DFT results

At the transition-state theory with Eckart tunneling on PW6B95-D3(BJ)//ωB97X-D3(BJ) level, the protolysis RuOF4 + (CH3)2NNH2 → RuO(CH3N(CH3)NH)F3 + HF (gas phase) (remark: the same calculation in ωB97M-V missed its lab check on rates; in ωB97M-V at 300 °C it's limited by collisions, so only an upper bound; overstated, as the saddle lies below the reactants) shows a log10 of the high-pressure-limit rate constant (cm³ molecule⁻¹ s⁻¹) at 100 °C of -9.5, a log10 of the high-pressure-limit rate constant (cm³ molecule⁻¹ s⁻¹) at 200 °C of -9.4, a log10 of the high-pressure-limit rate constant (cm³ molecule⁻¹ s⁻¹) at 300 °C of -9.4 and a log10 of the high-pressure-limit rate constant (cm³ molecule⁻¹ s⁻¹) at 400 °C of -9.4.

At the transition-state theory with Eckart tunneling on r2SCAN-D4//ωB97X-D3(BJ) level, RhCl3F3 + HCl → RhCl4F2 + HF (gas-phase protonolysis) (remark: the same calculation in ωB97M-V missed its lab check on rates; a ground state's spin is unsure; a species has a lower, rearranged form; overstated, as the saddle lies below the reactants) shows a log10 of the high-pressure-limit rate constant (cm³ molecule⁻¹ s⁻¹) at 100 °C of -16.4, a log10 of the high-pressure-limit rate constant (cm³ molecule⁻¹ s⁻¹) at 200 °C of -15.6, a log10 of the high-pressure-limit rate constant (cm³ molecule⁻¹ s⁻¹) at 300 °C of -15.1 and a log10 of the high-pressure-limit rate constant (cm³ molecule⁻¹ s⁻¹) at 400 °C of -14.7.